DFT results

We ran HISS on NbTe₂ [P6̄m2] and found that its density of states within about 0.4 eV of the Fermi level is 0.647 states/eV per atom.
When Ti₂NbCo₈Al [Fmmm] is calculated with PBEsol, the density of states within about 0.4 eV of the Fermi level is 1.051 states/eV per atom.
We ran PBEsol+SOC on MnPt₁₅ [Pm3̄m] and found that its density of states within about 0.4 eV of the Fermi level is 1.117 states/eV per atom, its largest spin moment on one atom is 3.689 μB and its largest orbital moment on one atom, in size is 0.047 μB.
We ran PBEsol+SOC on HfVO₄ [P4/nmm] and found that its density of states within about 0.4 eV of the Fermi level is 0.368 states/eV per atom, its largest spin moment on one atom is 1.102 μB and its largest orbital moment on one atom, in size is 0.022 μB.
We ran r2SCAN+rVV10 on VSnTeS2Se [Cm] and found that its density of states within about 0.4 eV of the Fermi level is 0.452 states/eV per atom, its spin polarisation near the Fermi level is 41.28 % and its largest spin moment on one atom is 1.450 μB.
When TaPtSi [Pnma] ((001) plane strained biaxially by +0.75%) is calculated with HSE06, the density of states within about 0.4 eV of the Fermi level is 0.389 states/eV per atom, the energy relative to the unstrained cell is 1.726 meV/atom and the mean in-plane stress, positive in tension is 2.590 GPa.
When SrAuIn [Pnma] is calculated with PBEsol, the density of states within about 0.4 eV of the Fermi level is 0.496 states/eV per atom, the shear modulus (Hill average) is 20.92 GPa, the Young's modulus (Hill average) is 55.90 GPa, the Poisson's ratio (Hill average) is 0.336, the longitudinal speed of sound in a polycrystal is 3.125 km/s and the transverse speed of sound in a polycrystal is 1.554 km/s.
We ran vdW-DF-C09 on C₄H₁₂AuN₂O₆ [C2/c] and found that its density of states within about 0.4 eV of the Fermi level is 0.110 states/eV per atom.
We ran r2SCAN on TaW4MoAs6 [P3m1] (-1.6% uniaxial strain along [0001]) and found that its density of states within about 0.4 eV of the Fermi level is 0.915 states/eV per atom, its energy relative to the unstrained cell is 2.897 meV/atom and its uniaxial stress, positive in tension is -3.864 GPa.
We ran HSE06 on Mg₆MnAs₂ [P6̄2c] (remark: not the ground state) and found that its density of states within about 0.4 eV of the Fermi level is 0.295 states/eV per atom, its spin polarisation near the Fermi level is -43.14 % and its largest spin moment on one atom is 4.307 μB.
We ran LDA on Ag₃GeS₄ [Pmn2₁] and found that its density of states within about 0.4 eV of the Fermi level is 0.592 states/eV per atom.
We ran LDA on Ba₂Mg₄Au₂ZnCd [P4mm] (remark: doubtful) and found that its density of states within about 0.4 eV of the Fermi level is 0.567 states/eV per atom.